First-principles data

1. alpha-Sr₃P₂O₈, +1% axial strain in the [112̄0] direction: DFT (PBEsol) CBM effective mass 0.44 m0
2. CuPt-ordered GaAlAs₂ in R3m: GLLB-SC CBM effective mass 0.07 m0
3. YLuSi₂O₇ in C2: LAK CBM effective mass 0.51 m0
4. ilmenite NaSbO₃ in R3̄: DFT (r2SCAN) CBM effective mass 0.41 m0
5. Bi₄S₃Te₃ in Cm, (100) plane strained biaxially by +2.4%: DFT (LDA) CBM effective mass 0.40 m0
6. rutile-type MgH₂, at a pressure of 8 GPa: vdW-DF-C09 CBM effective mass 0.53 m0
7. α-BiFeO₃, (0001) plane strained biaxially by +3.6%: DFT (PBEsol) (remark: doubtful) CBM effective mass 3.22 m0
8. SnGeSi4O12 in C2, -0.8% biaxial strain in the (001) plane: DFT (PBEsol) CBM effective mass 0.73 m0